Crystal & Symmetry & Case & Method & Remark & Result \\
\hline
Ge–Si bond oxidation reaction between Ge(SiH₃)₂(OH)-SiH₃ (cluster representation of SiGe) and the aqueous H₂O₂/HCl system & - & 3 additional explicit water molecules, 1 M preassociated etchant, stepwise oxidation & PBE0-D3(BJ)/SMD//B3LYP-D4 & this method missed its lab check; ωB97M-V's barriers for Ge and SiGe are far above those from measured etch rates & Gibbs energy barrier at 25 °C (largest rise from the reactants or any minimum reached first) 81.2 kJ/mol; log10 of the Eyring rate per bond in s⁻¹ (25 °C, 1 mol/L of preassociated etchant) -1.4 \\
amorphous mixed oxide of indium, gallium and zinc in the atomic proportions 1:1:2 & - & In atom (neighbours O at 2.15, 2.16, 2.19, 2.20, 2.33 and 2.60 Å; nearest metal Zn at 3.16 Å; 3.96 Å from the defect) at an O vacancy holding one H (charge 0; as H on metal; the missing O was bonded to 1 In, 1 Ga and 1 Zn; nearest metals In at 2.0 Å, Zn at 2.2 Å, Ga at 2.4 Å, Zn at 3.1 Å and Zn at 3.2 Å) & HSE06 on r²SCAN geometries & not checked against measurements; a learned potential made the glass; it may ionize in a larger cell; this method's Ga and In couplings were 30 to 70% too small in two measured radicals; the isotropic part lacks core polarization; this form is never the stable one in HSE06 & isotropic ¹¹⁵In hyperfine coupling 130 MHz; principal ¹¹⁵In hyperfine value (smallest in size) 128 MHz; principal ¹¹⁵In hyperfine value (middle in size) 128 MHz; principal ¹¹⁵In hyperfine value (largest in size) 134 MHz \\
am-In₂O₃ & - & O atom (bonded to 4 In; 2.76 Å from the defect) at an O vacancy (charge +2; the missing O was bonded to 4 In; nearest metals In at 2.4 Å, In at 2.4 Å, In at 2.4 Å, In at 2.5 Å and In at 3.1 Å) & HSE06 on r²SCAN geometries & such values missed their lab check; a learned potential made the glass & quadrupole coupling C_Q of ¹⁷O 4.14 MHz \\
B-Nb2O5 & C2/c & interstitial Co & HSE06 & - & distance from the Co atom to its nearest neighbour, O (charge +7) 1.81 Å; distance from the Co atom to its nearest neighbour, O (charge +4) 1.77 Å; distance from the Co atom to its nearest neighbour, O (charge +3) 1.85 Å; distance from the Co atom to its nearest neighbour, O (charge +2) 1.97 Å; distance from the Co atom to its nearest neighbour, O (charge +1) 2.02 Å \\
copper dialuminide & #140 & free-standing (110) nanofilm (thickness 3.11 nm), atomic layers: 29, termination: Al on both faces, as-cut spacing to next Al layer: 1.35 Å, adsorbate: ordered F on top face, coverage: 4.9 atoms/nm², temperature: 300 K, transport direction: [1-1-1] & r²SCAN & not checked against measurements & ballistic conductance per width (Fermi level shifted by -0.2 eV) 25.3 G₀/nm; ballistic conductance per width (Fermi level shifted by -0.1 eV) 26.3 G₀/nm; ballistic conductance per width (Fermi level shifted by +0.1 eV) 27.5 G₀/nm; ballistic conductance per width (Fermi level shifted by +0.2 eV) 26.7 G₀/nm \\
second transition state in the aqueous cleavage of the Si-H bond of Si(SiH3)3-H (a cluster model of silicon) by HF2⁻ & - & no further explicit waters, etchant at 1 mol/L, associative path; at this point: Si-H breaks and H transfer & ωB97M-V/SMD//B3LYP-D4 & - & Si-H Wiberg bond order (bond to the leaving group) 0.15; intrinsic atomic orbital charge on the central Si 0.49 e; intrinsic atomic orbital charge on the leaving H -0.25 e \\
vacancy-compensated Ga-doped ZrO₂ in the antipolar Pbca structure, 6.25% Ga on cation sites, 1.56% V_O on O sites & - & -1% biaxial strain relative to the polar phase's (001) plane, lowest-energy orientation for this phase, one Zr₃₀Ga₂O₆₃ SQS cell & r²SCAN+rVV10 & - & mean Bader charge of Ga 2.00 e; mean Bader charge of Zr 2.69 e; mean Bader charge of O -1.34 e \\
H interstitial in an amorphous In-Nb mixed oxide (In:Nb = 5:1 by moles of metal) & - & charge state 0, H bonded to two In atoms (2.03 and 2.21 Å), closest O 1.87 Å away from H & r²SCAN & a learned potential made the glass & Bader charge of H -0.14 e \\